{"compound": "an adlayer of atomic Co on Si-terminated CoSi2(111)", "system": "1.12 nm² cell", "method": "RPBE//rev-vdW-DF2", "remark": "not checked against measurements; the surface itself rearranges", "mean formation energy per adsorbate (23.3 per nm², against Co(s)) [eV]": 0.21}